At the LDA level, CaPbTe₂ [P4/mmm] ((001) plane strained biaxially by +1.6%) shows a CBM effective mass of 0.12 m0.
According to PBE+U, Zn₂SSe [P3m1] ((0001) plane strained biaxially by +1%) has a CBM effective mass of 0.15 m0.
At the PBE level, thortveitite-type Zn₂V₂O₇ (under 3 GPa pressure) shows a CBM effective mass of 1.35 m0.
At the LAK level, scheelite HfGeO₄ (under 10 GPa pressure) shows a CBM effective mass of 0.81 m0.
At the PBE level, SrCaZr2O6 [P4/mmm] shows a CBM effective mass of 0.52 m0.
At the r2SCAN level, FeS₂ [Pnnm] (at the lattice parameters of FeSe₂) shows a CBM effective mass of 1.76 m0.
According to PBE, Zn₂SnGeO₆ [R3] ((0001) plane strained biaxially by -1.5%) has a CBM effective mass of 0.20 m0.
At the PBE level, Sc₃InAlN₅ [I4mm] ((110) plane strained biaxially by +3%) shows a CBM effective mass of 0.26 m0.
At the PBEsol level, Ba3Ti2SnO9 [P4/mmm] shows a CBM effective mass of 0.64 m0.
According to PBEsol+D3(BJ), Mg2SnSiO6 [R3] (+1.5% biaxial strain in the (0001) plane) has a CBM effective mass of 0.37 m0.
At the r2SCAN level, SnSi₇C₈ [Cm] (remark: doubtful) shows a CBM effective mass of 0.36 m0.
According to PBEsol, Pb₃HfZrTiO₉ [P3m1] ((0001) plane strained biaxially by +1%) (remark: doubtful) has a CBM effective mass of 0.49 m0.